crystal  space group  case  method  remark  result
Mg2Rh  I4/mmm  -  r²SCAN  not checked against measurements  ballistic conductance per area (across the (001) plane) 0.643 ×10¹⁵ S/m²; ballistic conductance per area (across the (100) plane) 0.560 ×10¹⁵ S/m²; ballistic conductance per area (across the (110) plane) 0.494 ×10¹⁵ S/m²; ballistic conductance per area (across the (101) plane) 0.552 ×10¹⁵ S/m²; ballistic conductance per area (across the (111) plane) 0.514 ×10¹⁵ S/m²; ballistic conductance per area (mean over all planes) 0.570 ×10¹⁵ S/m²
hexagonal NiLaP  No. 194  at the r2SCAN equilibrium geometry  r2SCAN with spin–orbit coupling  -  ballistic conductance per area (across the (0001) plane) 0.127 ×10¹⁵ S/m²; ballistic conductance per area (across the (10-10) plane) 0.331 ×10¹⁵ S/m²; ballistic conductance per area (across the (11-20) plane) 0.330 ×10¹⁵ S/m²; ballistic conductance per area (across the (10-11) plane) 0.325 ×10¹⁵ S/m²
orthorhombic SnZn5La2  No. 63  r²SCAN meta-GGA geometry, axes labelled b, c, a from longest to shortest  r2SCAN with spin–orbit coupling  -  ballistic conductance per area (across the (111) plane) 0.332 ×10¹⁵ S/m²
BaPt2Cd4  P42/mnm  r2SCAN structure  r²SCAN  -  ballistic conductance per area (across the (001) plane) 0.475 ×10¹⁵ S/m²; ballistic conductance per area (across the (100) plane) 0.366 ×10¹⁵ S/m²; ballistic conductance per area (across the (110) plane) 0.378 ×10¹⁵ S/m²; ballistic conductance per area (across the (101) plane) 0.482 ×10¹⁵ S/m²; ballistic conductance per area (across the (111) plane) 0.474 ×10¹⁵ S/m²